Computed values

Formula; Space group; Method; Volume per atom [Å³/atom]
Cd₆S₅Se; P31m; Stillinger-Weber (force field); 25